Simulation summary

| Compound | Case | Functional | Remark | Integrated s spin density within the atom's PAW sphere [electrons] | Atomic p spin population (PAW sphere) [electrons] | l = 2 spin population in the atom's PAW augmentation sphere [electrons] |
|---|---|---|---|---|---|---|
| amorphous InGaZnO4 | Zn atom (neighbours O at 1.90, 1.90 and 1.92 Å; H at 1.71 Å; nearest metal Ga at 3.12 Å; 1.71 Å from the defect) at interstitial H (charge 0; as H on metal; nearest metals Zn at 1.7 Å, Zn at 2.0 Å, Ga at 2.7 Å, Zn at 2.9 Å and In at 3.2 Å) | r2SCAN | a learned potential made the glass; this form is never the stable one in HSE06 | -0.008 | 0.019 | 0.068 |